orthorhombic YHf2Zr (space group Pmm2)
functional: DFT (LDA)
ΔHf: 0.08 eV atom⁻¹

monoclinic GaAlO3, -2% biaxial strain in the (001) plane
functional: DFT-PBEsol
first-shell O bond distance (max.): 2.043 Å
(001) out-of-plane strain: 1.299 %

hexagonal YAl3C3 (space group P6_3/mmc)
functional: DFT-PBEsol
cell volume per atom: 12.4 Å3/atom

orthorhombic ZnSnPAs (space group I2_12_12_1)
functional: DFT-r2SCAN
cell volume per atom: 23.9 Å3/atom

rhombohedral magnesium diiodide (MgI2) (space group R-3m), -1.5% biaxial strain in the (0001) plane
functional: PBE+D3(BJ)
remark: without LO-TO splitting
maximum zone-center phonon frequency (no LO-TO splitting): 277 1/cm

Ru3NiSi4 (space group Pm), -2.4% biaxial strain in the (100) plane
functional: DFT-PBEsol
first-shell Ru bond distance (max.): 2.457 Å
(100) out-of-plane strain: 2.128 %

monoclinic ordered Ge0.25Si0.75O2 (space group P2/m), on the lattice of SnSi3O8
functional: DFT-r2SCAN
polycrystalline transverse sound velocity: 6.098 km/s
Debye temperature from elastic constants: 968.8 K

cubic BaZrPt4 (space group F-43m)
functional: PET-OMat-S (machine-learned potential)
cell volume per atom: 19.7 Å3/atom